First-principles data

| crystal | space group | system | method | result |
|---|---|---|---|---|
| orthorhombic titanium monosilicide (TiSi) | Pnma | interstitial Cd diffusion, axes b < c < a | DFT (r2SCAN) | magnetic moment of Cd (at the transition state) 0 μB; relaxation volume (at the transition state) 32.1 Å³; shortest Cd-Si distance (at the transition state) 2.48 Å; shortest Cd-Ti distance (at the transition state) 2.63 Å |
| hexagonal zirconium (Zr) | P6$_3$/mmc | Cd diffusion via vacancies, on Zr's site, paired with a vacancy of Zr | DFT (r2SCAN) | magnetic moment of Cd (in the lowest state) 0 μB; relaxation volume (in the lowest state) -13.5 Å³; shortest Cd-Zr distance (in the lowest state) 3.14 Å |